G0W0@ωB97X-D3(BJ)//ωB97X-D3(BJ) run on gaseous AsCl2(NHtBu), name: (tert-butylamino)dichloroarsine finished: ionisation energy of occupied level 1, counted from the highest, degenerate levels grouped = 9.6 eV, ionisation energy of occupied level 2, counted from the highest, degenerate levels grouped = 10.2 eV, ionisation energy of occupied level 3, counted from the highest, degenerate levels grouped = 11.1 eV, ionisation energy of occupied level 4, counted from the highest, degenerate levels grouped = 11.6 eV, ionisation energy of occupied level 5, counted from the highest, degenerate levels grouped = 11.7 eV, ionisation energy of occupied level 6, counted from the highest, degenerate levels grouped = 12.3 eV